Relaxed structures from a DFT study of these cases:
- N on O's site with added H near the interface of amorphous SiO2 on amorphous InGaZnO4
- N on O's site near the interface of amorphous SiO2 on amorphous InGaZnO4

They can include metastable forms and reference structures, such as a clean host or a free molecule. Learned potentials proposed many of the starting structures, and made any amorphous part.

A periodic cell (Ga20HIn20NO149Si35Zn20, charge +2), relaxed in r2SCAN:
246
Lattice="11 0 0 0 11 0 0 0 26.3236" pbc="T T T"
Si 9.275 10.053 0.11
O 4.67 10.258 0.072
O 7.581 9.958 0.171
O 6.689 1.886 0.399
O 9.741 0.501 0.534
Zn 8.839 2.109 0.479
Zn 0.432 5.741 0.528
O 1.492 7.447 0.468
O 4.61 3.736 0.553
Ga 6.214 0.147 0.659
O 2.121 2.489 0.688
O 2.006 10.384 0.793
In 5.348 5.785 0.891
O 9.527 6.004 0.962
O 6.567 7.47 1.137
O 9.94 8.984 1.17
Ga 0.822 8.671 1.813
Zn 2.976 3.86 1.935
In 8.551 7.5 1.877
O 9.046 3.272 2.012
In 1.827 0.993 2.137
O 1.079 4.739 2.158
O 5.952 10.837 2.442
Zn 4.58 9.378 2.621
O 4.291 5.394 2.677
O 2.689 8.391 2.739
Ga 10.653 3.659 2.784
O 10.944 7.481 3.097
O 0.36 2.012 3.246
Zn 7.794 2.561 3.202
O 5.943 2.873 3.215
O 0.652 10.18 3.178
O 3.389 10.901 3.318
O 3.054 2.495 3.404
O 8.092 8.563 3.608
Zn 3.66 6.962 3.709
Zn 7.373 10.319 3.679
Ga 5.571 4.569 3.809
O 7.021 5.704 3.89
Zn 0.793 5.894 3.894
In 4.878 1.241 3.953
Ga 2.221 9.674 4.029
O 8.463 0.965 4.099
O 5.061 8.267 4.253
O 10.309 4.597 4.365
In 10.523 0.564 4.461
In 9.909 8.254 4.733
Zn 6.801 7.476 4.862
O 2.372 6.273 4.973
Ga 2.361 2.233 5.124
O 6.113 10.884 5.161
In 8.488 5.013 5.299
O 4.757 4.632 5.453
O 1.322 0.77 5.593
O 7.275 3.286 5.653
O 2.526 9.193 5.725
O 9.784 10.073 5.684
O 4 1.692 5.869
O 8.591 7.019 5.855
Zn 4.932 9.364 5.946
O 1.736 3.714 6.019
In 7.604 1.064 6.111
O 0.172 7.326 6.166
H 8.974 2.854 6.325
Ga 3.094 4.995 6.258
Ga 1.935 7.628 6.527
N 9.537 2.168 6.837
Ga 5.691 3.677 6.8
Zn 0.034 3.526 6.917
O 6.167 8.037 6.909
O 9.472 4.92 7.322
In 1.913 10.669 7.329
O 3.101 6.478 7.428
O 6.08 1.9 7.521
Ga 9.941 6.812 7.478
Ga 4.444 1.017 7.618
Zn 9.822 10.086 7.594
O 4.206 10.191 7.575
O 3.951 3.957 7.741
O 6.579 5.011 7.786
O 7.743 10.768 7.813
Ga 7.375 8.883 8.011
Zn 5.338 6.568 8.062
O 8.955 2.368 8.208
O 1.675 8.76 8.236
O 9.139 8.339 8.255
O 0.152 0.061 8.525
O 2.775 1.343 8.456
Ga 8.065 4.128 8.561
Ga 2.628 3.178 8.718
O 0.829 3.559 8.78
O 0.291 6.416 8.804
Ga 6.894 1.13 9.169
In 2.28 7.064 9.424
O 4.454 7.539 9.493
Zn 9.924 1.167 9.595
Ga 10.846 4.88 9.65
O 5.146 0.628 9.682
O 7.018 2.993 9.784
O 6.84 8.96 9.77
In 4.764 9.545 9.756
O 9.004 4.9 9.97
Zn 0.94 9.65 10.001
O 3.487 3.122 10.426
O 8.051 0.577 10.505
Zn 5.366 3.774 10.527
O 6.17 5.624 10.739
O 3.209 5.769 10.752
O 2.906 10.097 10.759
In 3.233 1.107 10.935
In 8.479 9.437 10.992
O 10.408 10.385 10.97
O 1.366 8.06 11.166
O 9.923 2.282 11.336
Ga 7.949 5.724 11.302
Ga 4.738 6.648 11.325
O 0.53 4.955 11.356
Zn 2.382 4.282 11.589
O 8.9 7.252 11.691
In 7.876 2.388 11.768
O 1.421 1.634 11.977
O 4.808 8.423 12.037
O 5.797 2.411 12.142
Ga 10.804 0.8 12.18
Zn 10.519 3.804 12.548
In 0.296 6.846 12.462
O 7.827 4.394 12.593
In 2.759 8.916 12.741
O 7.659 9.435 12.912
O 3.683 1.104 13.029
O 4.631 5.615 13.117
Si 5.204 1.508 13.423
O 2.462 4.173 13.523
O 2.278 6.856 13.46
Ga 5.815 9.12 13.508
O 6 0.103 13.56
O 10.266 5.447 13.642
Zn 8.563 7.813 13.615
O 9.944 10.929 13.575
O 10.46 8.289 13.769
O 1.384 10.122 13.754
In 6.148 4.232 13.911
Zn 7.926 0.061 14.046
O 8.274 1.986 13.973
In 2.051 2.1 14.017
O 10.878 2.541 13.985
Si 3.195 5.596 13.958
Si 10.899 9.767 14.261
O 6.685 7.668 14.419
O 4.144 9.188 14.487
O 5.249 2.542 14.634
Si 9.535 2.454 14.923
Si 9.824 5.388 15.199
O 8.713 6.575 15.439
O 9.184 3.933 15.491
O 3.493 5.64 15.536
O 6.441 5.237 15.603
Si 7.061 6.682 15.675
O 10.456 9.895 15.827
O 2.125 1.995 15.99
O 0.121 5.631 16.104
Si 4.116 9.658 16.063
O 9.836 1.463 16.156
O 5.448 10.566 16.218
O 7.949 10.766 16.375
O 2.802 10.49 16.468
Si 9.571 10.952 16.674
O 4.428 3.688 17.046
Si 2.496 0.954 17.143
Si 3.644 5.083 17.055
O 6.715 7.38 17.078
O 4.292 8.429 17.082
Si 6.554 0.155 17.217
O 6.339 1.749 17.378
Si 0.629 5.503 17.628
O 2.14 4.926 17.655
Si 4.99 2.487 17.947
Si 5.311 7.471 17.898
O 3.816 1.371 18.008
O 4.519 6.073 17.997
O 1.272 0.843 18.192
O 0.607 7.004 18.24
O 9.886 10.76 18.227
O 10.601 4.563 18.456
O 6.525 10.475 18.68
Si 10.928 0.705 19.059
O 10.102 2.083 19.236
O 5.771 8.052 19.342
O 5.38 3.064 19.413
O 2.627 8.118 19.572
Si 10.348 3.592 19.726
Si 1.178 7.399 19.689
Si 5.904 9.588 19.889
O 4.376 9.96 20.3
O 3.137 4.019 20.377
O 0.275 0.06 20.486
O 1.358 6.043 20.541
O 0.188 8.421 20.458
O 0.665 3.526 20.645
O 9.108 4.124 20.648
Si 4.711 3.841 20.65
Si 3.352 8.832 20.841
O 5.286 5.345 20.865
Si 1.791 4.58 21.046
O 6.756 9.776 21.239
Si 0.625 9.73 21.324
O 4.053 7.655 21.728
O 2.202 9.595 21.684
O 4.93 2.997 22.012
Si 5.017 6.399 22.061
Si 8.809 3.969 22.23
O 6.474 6.97 22.427
O 7.517 3.047 22.488
O 1.937 4.689 22.646
O 10.845 9.791 22.719
Si 6.763 10.368 22.766
O 6.08 0.831 22.851
O 10.152 3.412 22.939
O 8.9 8.035 22.859
Si 6.097 2.429 22.966
O 8.536 5.402 23.007
O 8.342 10.606 23.099
Si 7.852 6.875 23.216
O 4.374 5.559 23.326
Si 9.443 9.474 23.407
O 6.076 9.386 23.834
Si 2.922 5.026 23.86
O 5.767 2.88 24.498
Si 10.542 3.406 24.51
O 2.328 6.293 24.701
O 0.702 2.316 24.781
O 2.953 3.656 24.752
O 7.566 6.904 24.83
O 2.769 9.051 25.048
O 9.694 9.441 25
O 2.937 0.879 25.116
O 10.866 4.884 25.145
O 9.087 3.127 25.228
Si 2.211 2.341 25.388
In 8.68 5.224 25.6
In 6.151 8.417 25.596
Si 2.704 7.535 25.666
Si 3.076 10.431 25.877
Si 5.919 3.204 26.068
O 4.258 7.26 26.157
O 6.851 4.537 26.319

A periodic cell (Ga20HIn20NO149Si35Zn20, charge +1, net moment 1 μB), relaxed in r2SCAN:
246
Lattice="11 0 0 0 11 0 0 0 26.3236" pbc="T T T"
O 6.884 4.553 0.006
Si 9.312 10.09 0.113
O 4.729 10.304 0.06
O 7.62 9.994 0.189
O 6.71 1.913 0.42
O 9.779 0.553 0.476
O 4.63 3.783 0.548
O 1.55 7.488 0.517
Zn 8.852 2.155 0.552
Zn 0.458 5.79 0.557
Ga 6.261 0.172 0.705
O 2.129 2.527 0.667
O 2.077 10.432 0.785
In 5.421 5.819 0.929
O 9.555 6.03 0.992
O 6.671 7.48 1.155
O 9.992 9.037 1.174
Zn 2.997 3.917 1.898
In 8.648 7.565 1.937
Ga 0.891 8.732 1.882
In 1.857 1.034 2.126
O 9.081 3.233 2.136
O 1.09 4.773 2.18
O 6 10.831 2.477
O 4.324 5.449 2.685
Zn 4.549 9.43 2.667
O 2.661 8.501 2.842
Ga 10.694 3.678 2.857
O 10.931 7.511 3.099
O 0.685 10.29 3.114
O 6.013 2.928 3.177
O 0.475 2.077 3.342
O 3.138 2.562 3.329
O 3.441 10.971 3.317
Zn 7.849 2.506 3.364
Zn 3.66 7.034 3.706
O 8.145 8.585 3.701
Ga 5.569 4.586 3.822
In 4.975 1.282 3.903
O 7.053 5.672 3.943
Zn 0.803 5.94 3.913
Zn 7.31 10.296 3.867
O 8.479 0.861 4.195
O 5.124 8.277 4.226
Ga 2.19 9.887 4.15
O 10.352 4.614 4.45
In 10.559 0.604 4.524
In 9.946 8.208 4.809
O 2.412 6.266 4.945
Zn 6.82 7.424 4.891
Ga 2.428 2.299 5.024
O 6.071 10.985 5.267
O 1.644 0.653 5.396
In 8.477 4.954 5.369
O 4.777 4.691 5.487
O 7.254 3.219 5.667
O 2.611 9.13 5.742
O 4.17 1.98 5.772
O 10.567 9.902 5.762
O 8.599 6.992 5.907
Zn 4.966 9.31 5.935
O 1.844 3.679 6.094
O 0.186 7.1 6.158
In 7.8 1.242 6.317
N 10.15 1.905 6.328
Ga 3.12 5.037 6.264
Ga 1.901 7.604 6.511
Zn 10.953 3.647 6.695
Ga 5.632 3.603 6.773
O 6.165 7.924 6.897
H 10.534 1.365 7.114
Ga 4.421 0.954 7.305
O 9.452 4.851 7.335
In 1.809 10.598 7.269
O 8.072 10.484 7.37
O 2.966 6.428 7.459
Ga 9.965 6.717 7.525
O 6.007 1.817 7.644
Zn 9.943 9.888 7.607
O 4.297 10.161 7.568
O 6.579 4.933 7.769
O 4.006 3.945 7.91
Ga 7.443 8.829 7.861
O 2.782 1.27 8.152
O 8.567 2.249 8.237
O 1.578 8.732 8.224
Zn 5.614 6.611 8.331
O 9.16 8.2 8.341
O 0.113 0.113 8.525
Ga 2.489 3.029 8.565
Ga 8.018 4.007 8.563
O 0.707 3.451 8.661
O 0.278 6.321 8.863
Ga 6.577 1.413 9.417
In 2.264 6.985 9.413
Zn 9.703 1.188 9.474
O 4.351 7.597 9.492
Ga 10.822 4.745 9.629
O 6.793 9.022 9.585
In 4.7 9.588 9.692
Zn 4.927 4.17 9.843
O 6.684 3.217 9.924
O 5.026 0.602 9.992
O 8.979 4.77 9.982
Zn 0.919 9.634 10.008
O 3.243 2.992 10.315
O 7.91 0.653 10.446
O 6.238 5.969 10.477
O 3.442 5.564 10.587
O 2.795 10.085 10.776
In 8.383 9.448 10.851
O 10.314 10.337 10.911
In 3.224 1.076 11.078
O 1.364 7.969 11.127
Ga 7.924 5.75 11.215
O 9.842 2.273 11.342
O 0.558 4.903 11.323
Ga 4.761 6.696 11.337
Zn 2.404 4.238 11.542
O 8.939 7.239 11.632
In 7.792 2.535 11.776
Ga 10.719 0.757 12.089
O 1.355 1.564 12.054
O 4.755 8.444 12.058
O 5.8 2.336 12.342
In 0.18 6.821 12.386
Zn 10.602 3.733 12.54
O 7.667 4.514 12.564
In 2.705 8.882 12.737
O 7.582 9.445 12.769
O 4.6 5.651 13.079
O 3.655 1.03 13.156
O 2.22 6.808 13.4
O 2.485 4.129 13.48
Zn 8.504 7.846 13.521
Ga 5.761 9.13 13.528
O 9.925 10.912 13.545
Si 5.177 1.449 13.58
O 10.239 5.394 13.612
O 5.979 0.044 13.748
O 10.398 8.264 13.749
O 1.351 10.051 13.79
Zn 7.933 0.078 13.876
In 6.02 4.165 13.88
Si 3.159 5.58 13.919
O 8.265 2.006 13.954
In 2 2.065 14.063
O 10.869 2.567 14.052
Si 10.85 9.735 14.254
O 6.689 7.71 14.391
O 4.092 9.156 14.522
O 5.16 2.505 14.777
Si 9.5 2.459 14.938
Si 9.781 5.374 15.168
O 8.674 6.558 15.404
O 9.132 3.932 15.509
O 6.368 5.252 15.524
O 3.457 5.61 15.502
Si 7.028 6.675 15.624
O 10.386 9.88 15.811
O 2.082 2.002 16.039
O 0.072 5.625 16.091
Si 4.062 9.644 16.089
O 9.782 1.45 16.163
O 5.382 10.552 16.297
O 7.903 10.742 16.424
O 2.751 10.487 16.492
Si 9.516 10.938 16.677
Si 3.614 5.08 17.034
O 6.67 7.368 17.033
O 4.39 3.686 17.071
O 4.23 8.41 17.105
Si 6.522 0.148 17.245
Si 2.469 0.952 17.175
O 6.315 1.745 17.402
O 2.108 4.942 17.636
Si 0.591 5.502 17.61
Si 5.285 7.461 17.881
O 3.792 1.366 18.033
Si 4.964 2.483 17.958
O 4.495 6.063 17.98
O 1.262 0.839 18.242
O 0.563 7.002 18.23
O 9.877 10.753 18.225
O 10.589 4.553 18.463
O 6.518 10.488 18.72
Si 10.899 0.698 19.072
O 10.085 2.082 19.255
O 5.767 8.044 19.323
O 5.354 3.06 19.427
O 2.597 8.107 19.559
Si 10.343 3.59 19.739
Si 1.145 7.394 19.676
Si 5.889 9.574 19.894
O 4.356 9.944 20.285
O 3.128 4.033 20.42
O 0.227 0.053 20.505
O 1.325 6.041 20.53
O 0.161 8.418 20.452
O 0.658 3.529 20.666
Si 4.705 3.842 20.667
O 9.107 4.126 20.664
Si 3.33 8.82 20.823
O 5.293 5.344 20.864
Si 1.774 4.597 21.069
Si 0.604 9.722 21.324
O 6.724 9.757 21.256
O 4.04 7.646 21.707
O 2.185 9.588 21.668
O 4.937 3.001 22.029
Si 5.017 6.405 22.053
Si 8.808 3.975 22.247
O 6.47 6.983 22.419
O 7.525 3.04 22.501
O 1.917 4.753 22.667
O 10.851 9.772 22.733
Si 6.765 10.366 22.776
O 6.081 0.83 22.866
O 8.896 8.037 22.858
Si 6.103 2.43 22.985
O 10.147 3.434 22.97
O 8.523 5.411 23.004
O 8.35 10.609 23.077
Si 7.842 6.883 23.218
O 4.377 5.571 23.318
Si 9.441 9.473 23.412
Si 2.928 5.057 23.874
O 6.106 9.38 23.855
O 5.786 2.889 24.514
Si 10.558 3.438 24.538
O 2.975 3.673 24.734
O 2.377 6.319 24.749
O 0.723 2.343 24.765
O 7.566 6.912 24.83
O 9.686 9.441 25.002
O 2.974 0.909 25.095
O 2.829 9.072 25.061
O 10.895 4.922 25.156
O 9.12 3.166 25.287
Si 2.231 2.361 25.374
In 8.707 5.269 25.629
In 6.202 8.452 25.642
Si 2.757 7.568 25.711
Si 3.135 10.468 25.872
Si 5.941 3.228 26.084
O 4.312 7.298 26.208

A periodic cell (Ga20HIn20NO149Si35Zn20, charge +4, net moment 2 μB), relaxed in r2SCAN:
246
Lattice="11 0 0 0 11 0 0 0 26.3236" pbc="T T T"
O 6.919 4.49 -0.001
Si 9.367 10.091 0.149
O 7.677 9.887 0.228
O 4.76 10.219 0.185
O 6.745 1.838 0.403
Zn 0.444 5.768 0.515
O 1.587 7.422 0.47
Zn 8.841 2.137 0.575
O 4.683 3.692 0.568
O 9.752 0.524 0.688
O 2.201 2.447 0.71
Ga 6.345 0.101 0.753
O 2.084 10.338 0.792
In 5.421 5.746 0.85
O 9.529 6.037 0.962
O 6.49 7.531 1.213
O 10.061 8.985 1.161
In 8.523 7.615 1.717
Ga 0.969 8.716 1.754
Zn 3.079 3.809 1.897
O 1.085 4.647 2.113
In 1.976 0.962 2.156
O 9.077 3.191 2.196
Zn 4.772 9.307 2.578
O 6.178 10.78 2.556
O 4.37 5.343 2.654
O 2.907 8.393 2.742
Ga 10.731 3.544 2.825
O 0.194 7.483 3.073
O 0.839 10.182 3.095
O 6.075 2.778 3.224
O 0.53 1.975 3.331
O 3.605 10.886 3.279
O 3.21 2.523 3.44
Zn 7.922 2.42 3.465
O 8.208 8.546 3.584
Zn 0.919 5.827 3.679
Zn 3.822 6.939 3.652
Ga 5.591 4.453 3.774
O 7.055 5.565 3.9
Zn 7.522 10.306 3.917
In 5.079 1.155 4.019
Ga 2.389 9.711 4.012
O 5.211 8.217 4.328
O 8.646 0.88 4.431
In 10.715 0.453 4.466
O 10.43 4.45 4.504
In 9.999 8.104 4.637
O 2.497 6.043 4.838
Zn 6.917 7.378 4.76
Ga 2.582 2.208 5.138
O 1.782 0.552 5.334
In 8.437 4.882 5.332
O 6.287 10.898 5.397
O 4.827 4.559 5.464
O 7.296 3.115 5.695
O 2.581 8.965 5.663
O 10.449 9.81 5.679
O 8.619 6.925 5.783
O 4.277 1.855 5.936
Zn 5.157 9.276 6.019
O 0.175 7.055 6.086
Ga 1.936 7.338 6.113
O 1.943 3.552 6.339
Zn 10.985 3.806 6.333
Ga 3.253 4.974 6.318
In 7.774 1.178 6.487
N 10.585 1.729 6.553
Ga 5.703 3.52 6.783
O 6.316 8.04 7.087
In 2.078 10.496 7.111
O 9.523 4.778 7.247
O 2.908 6.468 7.387
Ga 9.932 6.625 7.412
O 10.966 1.06 7.535
O 4.217 10.122 7.54
Ga 4.478 0.939 7.633
Zn 10.248 9.546 7.565
O 6.616 4.941 7.709
O 8.444 10.573 7.739
O 6.063 1.845 7.852
O 4.039 4.002 7.909
Ga 7.58 8.924 8.059
O 2.677 1.249 8.205
O 8.671 2.356 8.188
O 9.192 8.049 8.328
O 1.05 9.224 8.331
Ga 2.5 3.049 8.425
Zn 5.761 6.68 8.399
Ga 7.959 3.991 8.608
O 0.345 6.241 8.725
H 0.139 2.6 8.801
O 0.647 3.425 8.855
Zn 9.11 0.85 9.24
In 2.212 7.003 9.349
O 4.249 7.652 9.446
Ga 10.699 4.868 9.703
O 6.832 9.154 9.742
O 4.764 0.615 9.761
Zn 4.862 4.3 9.814
Ga 6.277 1.587 9.919
O 8.878 4.994 9.911
In 4.713 9.558 9.87
O 6.646 3.399 9.986
O 3.19 3.058 10.221
Zn 0.91 9.669 10.227
O 6.175 6.142 10.41
O 10.245 10.699 10.491
O 3.393 5.609 10.562
O 7.744 0.738 10.666
O 2.76 10.113 10.879
In 3.023 1.146 10.992
O 1.336 7.974 11.083
In 8.337 9.597 11.121
Ga 7.84 5.92 11.195
O 0.509 5.031 11.338
Ga 4.674 6.76 11.339
O 9.723 2.618 11.388
Zn 2.34 4.259 11.498
O 8.85 7.398 11.668
Ga 10.565 1.042 11.881
O 5.757 2.042 11.943
O 1.237 1.766 11.955
In 7.755 2.723 11.974
O 4.755 8.531 12.044
In 0.181 6.909 12.432
Zn 10.607 3.894 12.648
O 7.488 4.721 12.581
In 2.7 8.98 12.833
O 3.555 1.141 13.038
O 7.573 9.516 13.029
O 4.508 5.764 13.05
O 9.841 10.987 13.208
Si 5.116 1.491 13.353
O 2.372 4.223 13.438
O 2.16 6.919 13.437
Zn 8.501 7.86 13.64
Ga 5.724 9.161 13.618
O 10.156 5.55 13.65
O 10.4 8.422 13.659
O 1.312 10.264 13.685
O 5.845 0.1 13.75
Si 3.07 5.648 13.912
In 1.914 2.097 14.031
O 8.213 2.079 14.026
In 5.953 4.493 14.023
Zn 7.797 0.176 14.121
O 10.814 2.656 14.106
Si 10.79 9.938 14.076
O 5.216 2.673 14.415
O 6.585 7.648 14.389
O 4.035 9.163 14.557
Si 9.445 2.59 14.998
Si 9.752 5.505 15.231
O 9.056 4.075 15.503
O 3.486 5.619 15.461
O 8.667 6.727 15.466
O 10.3 10.125 15.611
O 6.434 5.325 15.743
Si 7.01 6.794 15.73
O 2.141 2.08 15.984
O 0.062 5.691 16.122
Si 3.999 9.668 16.138
O 9.696 1.607 16.236
O 5.369 10.508 16.299
O 7.864 10.817 16.356
O 2.71 10.559 16.477
Si 9.479 0.057 16.647
O 4.418 3.698 16.983
Si 3.622 5.088 17.012
O 6.609 7.569 17.066
Si 2.446 1.034 17.156
O 4.115 8.436 17.156
Si 6.481 0.155 17.252
O 6.27 1.751 17.346
O 2.116 4.928 17.587
Si 0.606 5.508 17.641
Si 4.954 2.523 17.943
O 4.503 6.076 17.948
Si 5.213 7.52 17.924
O 3.763 1.425 18.032
O 1.196 0.964 18.164
O 9.874 10.773 18.16
O 0.618 6.991 18.281
O 10.601 4.535 18.459
O 6.505 10.499 18.721
Si 10.876 0.727 19.046
O 10.019 2.079 19.284
O 5.385 3.13 19.38
O 5.706 8.069 19.364
O 2.638 8.071 19.646
Si 1.179 7.368 19.743
Si 10.343 3.586 19.752
Si 5.879 9.599 19.925
O 4.356 9.979 20.341
O 0.271 0.029 20.428
O 3.151 4.032 20.363
O 0.183 8.395 20.492
O 0.685 3.473 20.633
Si 4.727 3.886 20.64
O 1.326 6.001 20.585
O 9.155 4.178 20.71
O 5.281 5.399 20.856
Si 3.349 8.837 20.896
Si 1.796 4.538 21.057
Si 0.614 9.732 21.315
O 6.753 9.749 21.264
O 2.183 9.603 21.709
O 4.082 7.691 21.803
O 4.976 3.043 21.996
Si 5.036 6.417 22.089
Si 8.852 3.982 22.286
O 7.556 3.064 22.52
O 6.503 6.955 22.48
O 1.966 4.609 22.658
O 10.821 9.846 22.695
O 6.079 0.848 22.799
Si 6.75 10.38 22.776
Si 6.123 2.441 22.952
O 10.186 3.401 22.993
O 8.921 8.051 22.962
O 8.574 5.404 23.118
O 8.318 10.615 23.143
O 4.398 5.54 23.332
Si 7.871 6.887 23.288
Si 9.456 9.52 23.437
Si 2.95 4.994 23.857
O 6.038 9.432 23.862
O 5.8 2.852 24.5
Si 10.603 3.364 24.557
O 2.338 6.276 24.669
O 0.772 2.277 24.813
O 3.005 3.644 24.785
O 7.564 6.918 24.906
O 9.795 9.566 25.016
O 2.889 9.027 25.055
O 3.044 0.853 25.155
O 10.919 4.854 25.176
O 9.163 3.088 25.304
Si 2.288 2.308 25.402
In 8.735 5.2 25.577
Si 2.77 7.496 25.633
In 6.124 8.428 25.592
Si 3.18 10.398 25.899
Si 5.98 3.154 26.066
O 4.32 7.182 26.099

A periodic cell (Ga20HIn20NO149Si35Zn20, charge +4, net moment 2 μB), relaxed in r2SCAN:
246
Lattice="11 0 0 0 11 0 0 0 26.3236" pbc="T T T"
O 4.667 10.254 0.041
O 6.835 4.519 0.057
O 7.507 9.877 0.144
Si 9.179 10.097 0.144
O 6.615 1.857 0.417
O 1.452 7.47 0.445
O 4.57 3.736 0.503
Zn 0.359 5.763 0.525
Zn 8.734 2.176 0.605
O 2.186 2.411 0.649
Ga 6.203 0.113 0.723
O 1.99 10.321 0.722
O 9.518 0.504 0.765
In 5.287 5.769 0.836
O 9.421 6.061 0.953
O 9.843 8.972 1.173
O 6.279 7.629 1.305
Ga 0.694 8.738 1.637
In 8.334 7.553 1.742
Zn 3.022 3.78 1.866
In 2.017 0.929 2.11
O 1.067 4.643 2.058
O 9.012 3.235 2.216
Zn 5.081 8.933 2.513
O 6.116 10.661 2.509
O 3.224 8.213 2.632
O 4.413 5.261 2.681
Ga 10.711 3.534 2.785
O 0.238 7.429 3.038
O 0.852 10.053 3.045
O 0.44 1.892 3.094
O 6.063 2.668 3.257
O 3.505 10.871 3.262
O 3.15 2.507 3.382
Zn 7.922 2.363 3.482
O 8.171 8.459 3.628
Zn 0.979 5.751 3.697
Ga 5.643 4.368 3.775
Zn 3.932 6.813 3.763
Ga 2.495 9.454 3.757
Zn 7.5 10.241 3.86
In 5.016 1.046 4.007
O 7.083 5.511 3.956
In 10.727 0.434 4.331
O 8.683 0.77 4.357
O 10.522 4.426 4.464
O 5.258 8.132 4.452
In 9.96 7.897 4.577
O 2.535 6.018 4.864
Zn 6.896 7.249 4.994
Ga 2.527 2.218 5.09
In 8.602 4.801 5.266
O 6.319 10.863 5.332
O 1.541 0.69 5.385
O 4.837 4.476 5.466
O 2.248 8.999 5.532
H 0.494 9.415 5.58
O 10.547 9.681 5.627
O 7.428 3.091 5.665
O 8.657 6.833 5.832
O 4.139 1.666 5.86
Zn 5.237 9.3 6.043
O 0.193 7.018 6.09
Ga 1.966 7.297 6.128
O 1.926 3.576 6.219
In 7.842 1.115 6.412
Ga 3.26 4.898 6.379
N 10.369 1.657 6.663
Ga 5.807 3.575 6.768
Zn 0.062 3.661 6.75
O 6.338 7.958 7.075
In 2.117 10.583 7.055
O 9.51 4.743 7.306
O 2.972 6.47 7.397
Ga 9.99 6.613 7.461
O 4.2 10.114 7.472
O 8.426 10.457 7.529
Ga 4.449 0.957 7.631
O 10.793 0.97 7.615
O 6.064 1.852 7.586
O 6.641 4.955 7.738
Zn 10.231 9.652 7.726
O 4.024 3.925 7.926
Ga 7.607 8.87 8.018
O 2.692 1.242 8.247
O 9.227 8.038 8.341
O 1.058 9.356 8.309
O 8.423 2.249 8.389
Zn 5.769 6.68 8.475
Ga 2.461 3.017 8.586
Ga 8.032 4.071 8.619
O 0.684 3.459 8.738
O 0.389 6.315 8.771
Ga 6.688 1.563 9.404
In 2.295 6.998 9.389
O 4.313 7.697 9.477
O 5.028 0.682 9.626
Zn 9.59 1.355 9.619
Ga 10.849 4.818 9.664
O 6.912 9.157 9.709
Zn 4.886 4.214 9.851
In 4.821 9.615 9.892
O 6.647 3.349 9.973
O 8.998 4.941 9.952
Zn 1.111 9.807 10.223
O 3.263 3.057 10.312
O 6.272 6.152 10.444
O 7.827 0.755 10.637
O 3.474 5.612 10.593
O 10.417 10.776 10.589
O 2.956 10.232 10.925
In 8.451 9.677 11.036
O 1.444 8.066 11.084
In 3.422 1.227 11.209
Ga 7.944 5.886 11.217
O 0.575 5.033 11.344
O 9.767 2.496 11.373
Ga 4.767 6.751 11.382
Zn 2.386 4.269 11.557
O 8.973 7.362 11.655
In 7.661 2.595 11.892
O 1.438 1.787 12.033
Ga 10.772 1.061 12.104
O 5.606 2.096 12.122
O 4.831 8.53 12.062
In 0.234 6.94 12.387
O 7.572 4.62 12.549
Zn 10.52 3.926 12.573
In 2.778 8.996 12.842
O 7.638 9.512 12.916
O 4.61 5.762 13.098
O 3.607 1.054 13.332
O 9.908 10.963 13.311
O 2.241 6.922 13.398
O 2.483 4.24 13.493
Si 5.167 1.477 13.578
O 10.204 5.555 13.621
Zn 8.547 7.872 13.585
Ga 5.794 9.178 13.614
O 10.446 8.375 13.708
O 1.348 10.211 13.714
O 5.97 0.084 13.811
Si 3.157 5.683 13.939
O 8.225 2.067 13.966
O 10.813 2.616 13.988
In 6.053 4.409 14.019
Zn 7.919 0.133 14.07
In 1.978 2.192 14.114
Si 10.844 9.877 14.153
O 6.683 7.711 14.4
O 4.095 9.185 14.568
O 5.321 2.641 14.654
Si 9.463 2.567 14.928
Si 9.791 5.496 15.198
O 9.103 4.053 15.448
O 3.493 5.698 15.505
O 8.709 6.702 15.469
O 6.441 5.358 15.706
Si 7.059 6.807 15.724
O 10.331 10.057 15.684
O 2.029 2.113 16.08
O 0.101 5.67 16.093
Si 4.023 9.715 16.139
O 9.748 1.578 16.157
O 5.359 10.602 16.308
O 7.879 10.844 16.367
O 2.718 10.591 16.48
Si 9.497 0.055 16.651
O 4.399 3.74 17.017
Si 3.627 5.142 17.043
O 6.648 7.571 17.067
Si 2.431 1.044 17.204
O 4.166 8.488 17.161
Si 6.497 0.21 17.253
O 6.292 1.805 17.389
O 2.121 4.992 17.628
Si 0.603 5.551 17.629
Si 5.25 7.552 17.921
O 3.771 1.45 18.037
Si 4.953 2.558 17.957
O 4.522 6.119 17.974
O 0.585 7.053 18.235
O 9.861 10.824 18.18
O 1.225 0.927 18.267
O 10.577 4.603 18.455
O 6.506 10.529 18.711
Si 10.85 0.771 19.082
O 10.004 2.143 19.256
O 5.357 3.16 19.406
O 5.727 8.099 19.368
O 2.603 8.141 19.608
Si 10.302 3.65 19.74
Si 1.145 7.433 19.696
Si 5.875 9.635 19.91
O 4.351 10.009 20.333
O 3.099 4.065 20.358
O 0.153 0.095 20.502
O 1.297 6.062 20.532
O 0.147 8.454 20.455
O 0.63 3.534 20.637
Si 4.672 3.915 20.646
O 9.111 4.244 20.702
O 5.223 5.427 20.873
Si 3.311 8.89 20.868
Si 1.747 4.603 21.031
O 6.759 9.809 21.239
Si 0.562 9.77 21.319
O 2.143 9.669 21.673
O 4.008 7.726 21.784
O 4.895 3.073 22.011
Si 4.957 6.454 22.089
Si 8.782 4.036 22.272
O 7.484 3.116 22.47
O 6.423 6.993 22.492
O 1.887 4.698 22.631
O 10.792 9.8 22.723
O 6.05 0.89 22.8
Si 6.722 10.423 22.751
Si 6.069 2.483 22.939
O 10.098 3.439 22.997
O 8.843 8.069 23.029
O 8.288 10.648 23.148
O 8.48 5.436 23.153
O 4.313 5.593 23.343
Si 7.769 6.921 23.327
Si 9.409 9.54 23.457
Si 2.874 5.003 23.845
O 5.98 9.45 23.787
O 5.778 2.913 24.488
Si 10.498 3.373 24.562
O 2.926 3.612 24.703
O 2.243 6.231 24.729
O 0.664 2.288 24.814
O 7.423 6.942 24.946
O 2.912 0.828 25.045
O 2.786 9.008 24.987
O 9.737 9.619 25.042
O 10.805 4.861 25.195
Si 2.202 2.293 25.345
O 9.055 3.084 25.306
In 5.962 8.48 25.532
In 8.634 5.204 25.568
Si 2.659 7.506 25.623
Si 3.07 10.394 25.815
Si 5.896 3.186 26.062
O 4.223 7.208 26.073
